First-principles data

Crystal	Case	Method	Remark	Result
amorphous InGaZnO4 with a low mass density of 4.75 g cm⁻³	O atom (bonded to 2 In and 1 Ga; to 2 In, 1 Ga and 1 Zn without the defect; 3.87 Å from the defect) at interstitial H (charge -1; as H on metal; nearest metals Ga at 1.6 Å, In at 2.6 Å, Zn at 2.7 Å, In at 3.4 Å and Ga at 3.6 Å)	LAK on r2SCAN geometries	such values missed their lab check; a learned potential made the glass; usually not the lowest form at this charge	nuclear quadrupole coupling constant C_Q of ¹⁷O 4.09 MHz
amorphous phase of In-Ga-Zn-O with 1:1:2 cation stoichiometry	O atom (bonded to 2 Ga and 1 Zn at 1.89 to 2.03 Å), defect-free, quenched sample 5	r²SCAN	such values missed their lab check; a learned potential made the glass	nuclear quadrupole coupling constant C_Q of ¹⁷O 4.85 MHz; quadrupolar asymmetry parameter η_Q 0.83
amorphous phase of In-Ga-Zn-O with 10:1:1 cation stoichiometry	O atom (bonded to 2 In and 2 Zn; 3.10 Å from the defect) at interstitial H (charge +1; as a hydroxyl; nearest metals Zn at 2.4 Å, In at 2.6 Å, Ga at 2.6 Å, In at 2.7 Å and In at 2.8 Å)	LAK on r2SCAN geometries	such values missed their lab check; a learned potential made the glass	nuclear quadrupole coupling constant C_Q of ¹⁷O 2.80 MHz
amorphous phase of In-Ga-Zn-O with 4:2:3 cation stoichiometry	O atom (bonded to 3 In and 1 Zn; 2.65 Å from the defect) at interstitial H (charge -1; as H on metal; nearest metals Zn at 1.6 Å, In at 1.9 Å, In at 2.4 Å, In at 3.1 Å and In at 3.2 Å)	r²SCAN	such values missed their lab check; a learned potential made the glass; usually not the lowest form at this charge; includes a lasting rearrangement of the glass	nuclear quadrupole coupling constant C_Q of ¹⁷O -2.10 MHz; quadrupolar asymmetry parameter η_Q 0.52